First-principles data

troilite (FeS) (P-62c, #190) was studied in r²SCAN+rVV10, where its theoretical density equals 4.92 g cm⁻³ and its cohesion energy equals 4.53 eV per atom. As measured, FeS (P-62c) has a density of 4.7 g/cm³ (troilite, specific gravity of mineral). As measured, FeS (NiAs type, P63/mmc) has a cohesive energy of 4.14 eV per atom.
Within r²SCAN, the (311) surface of Ti8C (Fm-3m) is found to have an E_surf of 2.10 J/m^2.
Within r²SCAN, Zr3PtB3 (R-3m) is found to have a ΔHf of -0.74 eV per atom.
Within r²SCAN+U+rVV10, monoclinic Ni2O5Sn (Cc, #9) is found to have a net magnetic moment μ of 0.00 μ_B/atom.
Within r²SCAN+rVV10, B6OS6 (P-3m1) is found to have a theoretical density of 2.58 g cm⁻³, a decomposition energy ΔEd (compound minus competing phases) of 12 meV/atom and a cohesion energy of 5.29 eV per atom.
Within r²SCAN, tetragonal FeGa7Pd2 (I4/mmm, #139) is found to have a ΔHf of -0.26 eV per atom.
monoclinic MoO5Sb (Pc, #7) was studied in HSE06+D3, where its average volume per atom equals 12.4 Å³/atom.
Within r²SCAN+rVV10, monoclinic As2Ga3Sb (Cc, #9) is found to have an average volume per atom of 24.4 Å³/atom.
Within r²SCAN, monoclinic Ga2Mg2O3 (Pm, #6) is found to have a ΔHf of -2.15 eV per atom.
Within r²SCAN+rVV10, Au2RuTe3 (C2/c) (no spin) is found to have an average volume per atom of 22.7 Å³/atom.
Within r²SCAN, orthorhombic Ba3MgO4 (Pmc21, #26) is found to have a net magnetic moment μ of 0.00 μ_B/atom.
monoclinic MoO6PdTi (C2/c, #15) was studied in r²SCAN, where its ΔHf equals -2.02 eV per atom.
Within r²SCAN, monoclinic Al2Ge3N4 (P21/m, #11) is found to have a theoretical electronic band gap of 0.62 eV.
Within r²SCAN+rVV10, rhombohedral Hg3RuSn (R-3m, #166) is found to have a shear elastic modulus of 47 GPa and a Young's modulus E of 121 GPa.
rhombohedral MnRu3Si4 (R3, #146) (double counting: fixed, bands: pbesol, kelvin: 600) was studied in PBEsol+DMFT at 600 K with a fixed double counting, where its share of the density of states projected onto magnetic ions at the poorer gap edge in dynamical mean-field theory (0 if there is no gap or a wide band sets it) equals 0.00 %.
Within r²SCAN, Mn4Cu2Au2N (I4/mmm) is found to have a net magnetic moment μ of 0.00 μ_B/atom.
triclinic AuOSc (P-1, #2) was studied in r²SCAN+rVV10, where its net magnetic moment μ equals 0.00 μ_B/atom.
Within r²SCAN, tetragonal AlMnSi (I4mm, #107) is found to have a ΔHf of -0.29 eV per atom.
rhombohedral Mn8SiV7 (R-3m, #166) was studied in r²SCAN, where its net magnetic moment μ equals 0.34 μ_B/atom.
Within r²SCAN, monoclinic CaMoSrTe4 (P2/m, #10) is found to have an average volume per atom of 32.5 Å³/atom.
Within r²SCAN, tetragonal AuBaGaSe3 (P4/nmm, #129) is found to have a ΔHf of -0.98 eV per atom.
Within r²SCAN, triclinic Al2B (P-1, #2) is found to have an average volume per atom of 13.0 Å³/atom.
Within r²SCAN, cubic Al2MnMo2Ru3(111) (Pn-3m, #224) is found to have an E_surf of 2.47 J/m^2.
hexagonal AlMo3N6Ti (P6322, #182) was studied in GGA-PBEsol, where its theoretical electronic band gap equals 0.00 eV.
Within diffusion Monte Carlo on cohesion (with LDA's fixed nodes, against r²SCAN), ilmenite-type AsLiO3 (R-3, #148) is found to have a diffusion Monte Carlo correction to the cohesive energy of 0.09 eV per atom.
Within r²SCAN, YMo2Mn (P-1) is found to have a ΔHf of 0.10 eV per atom.
Within r²SCAN+rVV10, AlVSeS3 (P1) is found to have an average volume per atom of 20.0 Å³/atom.
triclinic BaO5Sn2 (P-1, #2) (NM calculation) was studied in r²SCAN, where its theoretical density equals 6.48 g cm⁻³ and its cohesion energy equals 5.04 eV per atom.
FePd2 (Fddd) was studied in r²SCAN, where its theoretical electronic band gap equals 0.00 eV.
monoclinic CoMo(11-1) (P21/m, #11) was studied in GGA-PBEsol, where its work function φ equals 4.71 eV.
Within r²SCAN, trigonal CGeZn (P-3m1, #164) is found to have a theoretical density of 5.58 g cm⁻³, a decomposition energy ΔEd (compound minus competing phases) of 356 meV/atom, a cohesion energy of 3.97 eV per atom and a density of states at the Fermi energy of 0.22 per eV per atom.
Within r²SCAN, hexagonal BFe3Mn3Si2 (P-62m, #189) is found to have a theoretical density of 6.45 g cm⁻³, a decomposition energy ΔEd (compound minus competing phases) of 65 meV/atom, a cohesion energy of 4.63 eV per atom and a density of states at the Fermi energy of 0.59 per eV per atom.